According to PET-OMat-S (machine-learned potential), cadmium on the silver site (CdAg) in tetragonal AgInSn₂ (P4/mmm, No. 123) (1 of 9 replaced) has a substitution energy of 0.1 eV.
At the DFT (PBEsol) level, the (100) surface of orthorhombic RbCuO₂ (Cmcm, No. 63) (film thickness 4.9 Å) shows an EA of 2.0 eV.
According to DFT (r2SCAN), the (010) surface of orthorhombic Mg₄La₂PtCu (Amm2, No. 38) (film thickness 10.8 Å) has a surface formation energy of 1.0 J/m².
According to PET-OMat-S (machine-learned potential), the neutral cesium vacancy (VCs) in orthorhombic CsPb₂Cl₅ (Immm, No. 71) (pure-element reservoirs, 32-atom supercell) has a formation enthalpy of 3.9 eV.
According to DFT (r2SCAN), aluminum on the gallium site (AlGa) (5-fold site) in tetragonal LaZnGa₃ (I4mm, No. 107) (1 of 15 replaced) has a length of lattice vector a of 4.372 angstrom, a c-axis lattice parameter of 10.42 angstrom, an average of the 5 shortest interatomic distances from the doping site of 2.588 angstrom and a change in average atomic volume of 0.278 %.
According to DFT (r2SCAN), the (100) surface of tetragonal YRh₂Ga₂ (P4/nmm, No. 129) (film thickness 4.2 Å) has a mean nearest-neighbour distance of 2.511 angstrom, a film thickness (nucleus to nucleus) of 2.894 angstrom and a separation of the closest pair of atoms of 2.451 angstrom.
At the DFT (r2SCAN) level, a neutral Y-on-Sc antisite in YScO2 (R-3m) (28-atom cell, from the pure elements) shows a formation enthalpy of 0.2 eV.
At the rVV10 level, orthorhombic Mo₂NbVSe₈ (Pmm2, No. 25) shows an atomic volume of 22 A^3/atom.
According to hybrid DFT (HSE06), the (100) surface of tetragonal TaVSi (P4/nmm, No. 129) (film thickness 12.3 Å) has a calculated VBM–CBM gap of 0.0 eV.
At the hybrid DFT (HSE06) level, indium on the calcium site (InCa) (site 3 of 3) in breyite (CaSiO₃) (P1̄, No. 2) (1 of 6 replaced) shows a net magnetic moment of the simulation cell (spin only) of 1 μ_B and a largest atomic spin magnetic moment of 0.239 μ_B.
According to Stillinger-Weber (force field), monoclinic Zn₂CdHgTe₂Se₂ (C2, No. 5) has a polycrystalline transverse sound velocity of 1.986 km/s and a Debye temperature from elastic constants of 217.8 K.
At the rVV10 level, a sheet of ZrSn3Se8 (P2/m) (2 layers) shows an EA of 6.0 eV.